We ran r2SCAN on a (10-10)-oriented surface of trigonal Mo4N2H (P-3m1) and found that its surface energy is 2.8 J m-2. We ran r2SCAN on PbTbF5 (P3m1) (remark: 4f moments left out) and found that its magnetic moment is 0.0 Bohr magnetons per atom. When hexagonal ordered Ga0.75Al0.25N (P63mc) is calculated with r2SCAN, the E_f is -0.9 eV/atom. When Rb7Na3Er4(IO3)F21 (R3m) is calculated with derived from HSE06, and from the Bethe-Salpeter equation (on r2SCAN's bands, from G0W0's gap), with any spin-orbit correction, the first bright exciton energy with spin-orbit correction is 5.86 eV. When rhombohedral Zn17Na2 (R-3m) (species: Al) is calculated with r2SCAN, the energy liberated by reaction with solid Al is 0.00 eV per Al atom and the relative mass increase Δm/m0 for the first Al uptake step is 0.0 %. When orthorhombic Cu2BaO4 (Fmmm) is calculated with r2SCAN+U, the E_f is -1.4 eV/atom. We ran r2SCAN+rVV10 on the (100) surface of NdOF (Pnma) (remark: 4f levels left out) and found that its VBM depth below vacuum is 6.2 eV. We ran r2SCAN on tetragonal ordered In0.75Ga0.25N (I-42m) (temperature: 300) and found that its max. principal κL (300 K, BTE, r2SCAN) is 63.51 W/mK, its average lattice thermal conductivity κL at 300 K without isotope scattering (Boltzmann transport equation, r2SCAN) is 62.87 W/mK, its proportion of the scattering of heat-conducting phonons due to four-phonon processes at 300 K with the r²SCAN meta-GGA is 5 %, its cutoff MFP giving half of the total lattice thermal conductivity at 300 K by the BTE with the r2SCAN meta-GGA is 256.4 nm, its a-axis lattice thermal conductivity at 300 K (r2SCAN, phonon BTE) is 63.51 W/mK and its b-axis κl at T = 300 K obtained by solving the BTE with the r²SCAN functional is 63.51 W/mK.